DFT results

- monoclinic HfO2, strontium on the hafnium site adjacent to tungsten on the hafnium site, charge -1, spin 1/2, about C1 symmetry, nucleus: O with 1 W at 1.91 Å, 1 Hf at 2.07 Å and 1 Sr at 2.46 Å, 1.91 Å from the atom with the most spin: r²SCAN on HSE06 geometries Voronoi atomic spin population ρ 0.068 electrons
- 3C-SiC (F-43m), Ag on Si's site, 3C polytype, charge 0, spin 3/2, about Td symmetry, nucleus: Si with 4 C at 1.89 Å, 4.36 Å from the atom with the most spin, mean of 6 alike: DD-PBE0 on HSE06 geometries Voronoi atomic spin population ρ 0.000 electrons
- HfZrO4 (Pc), W on Hf's site next to Y on Hf's site, polar orthorhombic phase, Hf and Zr in alternate (001) planes, charge -1, spin 1, about C1 symmetry, nucleus: Y with 7 O at 2.16 to 2.35 Å, part of the defect, 3.51 Å from the atom with the most spin: r²SCAN on HSE06 geometries Voronoi atomic spin population ρ 0.002 electrons